{"compound": "SnScMg2", "space_group": "P4/mmm", "system": "Sc_Sn⁰ defect, 32-atom cell, from the pure elements", "method": "vdW-DF3-opt2", "remark": "doubtful: it includes the strain energy of another functional's geometry", "defect formation energy [eV]": 2.4}
{"compound": "SnGeSiO6", "space_group": "P312", "system": "Li_i⁰ defect, 27-atom cell, from the pure elements", "method": "MACE-MPA-0+D3(BJ) (machine-learned potential)", "defect formation energy [eV]": -1.1}
{"compound": "Ba2P7Br", "space_group": "P2_1/m", "system": "V_P⁰ defect (site 3 of 5), 40-atom cell, from the pure elements", "method": "DFT-HSE06", "remark": "doubtful: it includes the strain energy of another functional's geometry", "defect formation energy [eV]": 2.5}
{"compound": "Fe2Co3", "space_group": "I4/mmm", "system": "neutral Fe-on-Co antisite (8-fold site), 25-atom cell, Fe-rich", "method": "DFT-r2SCAN", "remark": "doubtful: it includes the strain energy of another functional's geometry", "defect formation energy [eV]": 0.1}
{"compound": "AlGa3Pd4La2", "space_group": "P-4m2", "system": "V_Pd⁰ defect (site 3 of 3), 30-atom cell, from the pure elements", "method": "MS0", "remark": "doubtful: it includes the strain energy of another functional's geometry", "defect formation energy [eV]": 2.5}
{"compound": "Ir4Y2GeSi3", "space_group": "P-4m2", "system": "V_Ir⁰ defect (site 1 of 3), 30-atom cell, from the pure elements", "method": "DFT-HSE06", "remark": "doubtful: it includes the strain energy of another functional's geometry", "defect formation energy [eV]": 2.9}
{"compound": "AlTi3N2 MAX phase", "system": "V_Al⁰ defect, 48-atom cell, from the pure elements", "method": "vdW-DF2", "remark": "doubtful: it includes the strain energy of another functional's geometry", "defect formation energy [eV]": 2.9}
{"compound": "InAgBaP2", "space_group": "C2/m", "system": "V_P⁰ defect (3-fold site), 30-atom cell, from the pure elements", "method": "MACE-MPA-0+D3(BJ) (machine-learned potential)", "defect formation energy [eV]": 1.3}